Calculated properties

[r²SCAN] K2HfSi3O9·H2O (P212121): volume = 13.6 Å³ per atom